Calculations on a neutral Ga vacancy in ordered In0.75Ga0.25As (space group No. 25) (32-atom cell, from the pure elements) with PET-OMat-S (machine-learned potential) yield a defect formation energy of 2.99 eV.
Calculations on RuNiCu8Al2 (space group P3m1) with DFT (PBEsol) yield a density of states within about 0.4 eV of the Fermi level of 0.545 states/eV per atom.
Calculations on a Bi substitutional on Sn in SnAl2ZnN4 (space group No. 6) (1 in 4) with revM11 yield a computed gap between filled and empty levels of 5.799 eV, a net spin moment of the cell of 1 μB and a largest spin moment on one atom of 0.302 μB.
Calculations on the (010) surface of Al2AsSb (space group R-3m) (3.8 Å film) with DFT (PBEsol) yield a mean distance to the nearest neighbour of 2.488 Å, a distance between the film's outermost nuclei of 2.715 Å and a shortest distance between two atoms of 2.438 Å.
With hybrid DFT (HSE06), we obtain for PdSrF4 (space group No. 140) (remark: doubtful) a computed widest gap near the Fermi level of 3.654 eV.
With DFT (r2SCAN), we obtain for a W substitutional on Sc in Zn3IrSc4 (space group No. 123) (1 in 16) a substitution energy of 2.38 eV.
With SOGGA11, we obtain for a neutral S-on-Pb antisite defect (next to 6 Se) in Pb6SSe4Te (space group No. 1) (36-atom cell, from the pure elements) (remark: doubtful: it includes the strain energy of another functional's geometry) a defect formation energy of 3.89 eV.
Calculations on the (11-20) surface of Y2SSeH2 (space group P-3m1) (9.4 Å film) with WC yield an electron affinity of 2.97 eV.